[PET-OMat-S (machine-learned potential)] BaCoNiAs2 (space group I-4m2) (remark: without LO-TO splitting): highest-frequency Γ mode without LO–TO splitting = 247 cm-1